Calculated properties

w-Al0.75Sc0.25N:La with La at 16.7% of cation sites, relaxed lattice parameters and positions (zero stress), one Al28Sc12La8N48 SQS, no configurational averaging
functional: DFT-PBEsol
open-circuit longitudinal sound velocity along the c axis: 7.34 km s⁻¹

Si(100)-(2×1), with one H on each dimer atom, then modified (H replaced by Cl: 5.1 per nm²), recoil ejection of SiCl from the surface, kick along the outward normal to the group SiCl as a whole, which has 3 Si-Si bonds to the surface and whose Si lies 1.93 Å below the highest atom, 1.18 nm² cell at 0 K, one trajectory after a recoil of 9.554 eV
functional: r2SCAN molecular dynamics
greatest atomic displacement in the substrate at the instant the recoiling SiCl escapes: 1.41 Å